Calculated properties

[r²SCAN+rVV10] GaTi4Ge2SbO16 in Pmma: bulk modulus = 226 GPa
[r2SCAN] Li2TaO3 (101) surface in Immm: surface energy = 0.99 J/m²
[r2SCAN] Sc4C2SbF2 in P63/mmc: bulk modulus = 105 GPa
[HSEsol] RbTh2P3 in P-3m1: net moment = 0.00 μB per atom